DFT results

PBEsol+DMFT predicts that the Si_Ge defect in Co6BGe2 [#189] (site fraction 1/6) has a largest long-lived d-shell local moment in the paramagnetic state of 0.496 μB and a largest instantaneous d-shell magnetic moment of 1.482 μB.